Simulation summary

| Crystal | Space group | System | Functional | Result | experimental value |
|---|---|---|---|---|---|
| La4SbTe2 | I-42d | - | r2SCAN+rVV10 | ρ_calc 6.96 g/cm3; formation energy with respect to competing phases 29 meV/atom; atomisation energy per atom 5.02 eV/atom; total density of states (TDOS) at E_F 0.58 per eV per atom | - |
| NbScCa2O6 | P2_1/c | - | r2SCANh | mean atomic volume 12 Å³ per atom | - |
| Mg4Sm3Ge4 | Immm | NM calculation | r²SCAN | ρ_calc 5.66 g/cm3; total density of states (TDOS) at E_F 0.447 per eV per atom | - |
| α′-gallium(III) sulfide | Cc | - | HISS | theoretical electronic band gap at the HISS level 3.49 eV; theoretical difference between the lowest direct and fundamental band gaps (E_dir − E_g) in HISS 0.00 eV | band gap 2.8 eV |
| NiFe8 | I4/mmm | - | r²SCAN | max. atomic moment 2.89 μ_B; saturation magnetisation μ_0M_s 2.48 T; Fermi-level spin polarization magnitude 38 %; energy of the lowest non-ferromagnetic order relative to the ferromagnetic state 240 meV per magnetic atom | - |
| Al3Cu2(10-10) slab | P-3m1 | - | r²SCAN | work function φ 4.5 eV | - |
| TiMnCa2O6 | P2_1/c | - | Boltzmann equation in r2SCAN+U | off-diagonal share of the phonon thermal conductivity at 300 K in an r2SCAN+U BTE calculation 12.49 %; mean relative phonon linewidth at 300 K (BTE, r2SCAN+U) 1.97 % | - |
| Al2GeS | I-42d | - | Boltzmann equation in r2SCAN+rVV10 | ratio of coherence conductivity κ_c to total lattice thermal conductivity κ_L at 300 K (BTE with the r2SCAN functional) 1.00 %; κ_ph anisotropy ratio (max/min, 300 K, r2SCAN-BTE) 1.03; lowest directional κ_L at 300 K (r2SCAN, phonon BTE) 17.51 W m-1 K-1; r2SCAN Boltzmann-equation mean phonon linewidth relative to frequency at 300 K 0.70 %; orientation-averaged phonon thermal conductivity at 300 K from r²SCAN Boltzmann transport calculations 17.67 W m-1 K-1 | - |
| Ni5CaSi2(001) slab | I4/mmm | NM calculation | r²SCAN | E_surf 1.2 J/m2 | - |
| Zr2ScSi2 | P4/mbm | - | r²SCAN | root-mean-square Fermi speed ⟨v_F²⟩^(1/2) 2.64 10⁵ m/s; ω_p,a 2.41 eV; plasma frequency along the b axis 2.41 eV; plasma frequency along the c axis 2.71 eV | - |
| Hf5O2(112) slab | C2/c | - | r²SCAN | work function φ 3.8 eV | - |
| Y3In5 | Cmcm | - | PBEsol with the coupling to phonons | Sommerfeld coefficient 12.55 mJ/(mol K²) | - |